{"formula": "sulvanite-type VCu3Te4", "sg": "P-43m, no. 215", "case": "temperature: 300, doping: 20", "xc": "r²SCAN's bands with HSE06's correction to the gap (with spin-orbit coupling)", "computed bandgap including spin-orbit coupling (negative if the bands overlap) [eV]": 1.07}
{"formula": "chalcopyrite SnBeAs2", "case": "temperature: 300, doping: 20", "xc": "r²SCAN's bands with HSE06's correction to the gap (with spin-orbit coupling)", "computed bandgap including spin-orbit coupling (negative if the bands overlap) [eV]": 1.23}
{"formula": "half-Heusler RhScTe", "case": "temperature: 300, doping: 20", "xc": "r²SCAN's bands with HSE06's correction to the gap (with spin-orbit coupling)", "computed bandgap including spin-orbit coupling (negative if the bands overlap) [eV]": 0.93}
{"formula": "CuPt-ordered GaAlAs2", "sg": "R3m", "case": "temperature: 300, doping: 20", "xc": "r²SCAN's bands with HSE06's correction to the gap (with spin-orbit coupling)", "computed bandgap including spin-orbit coupling (negative if the bands overlap) [eV]": 1.62}